Calculated properties

PBEsol predicts that anatase-type ZrO$_{2}$ has a theoretical density of 4.81 g/cm3 and an energy relative to competing phases of 52 meV/atom. When ZrO2 (phase not stated) is measured, the density is 6.1 g/cm³ (ceramic, approximate value). PBEsol gives orthorhombic Pt$_{3}$Bi$_{2}$Sb [Cmcm] a rigidity modulus of 32 GPa and a Young's modulus of elasticity of 90 GPa.